Computed values

cubic potassium magnesium trichloride was studied in r²SCAN, where its Pugh's ratio B/G equals 1.68, its longitudinal sound velocity equals 5.29 km/s, its speed of sound (transverse waves) equals 3.05 km/s, its average speed of sound equals 3.38 km/s, its Debye temperature equals 347 K and its theoretical minimum κL equals 0.75 W/mK.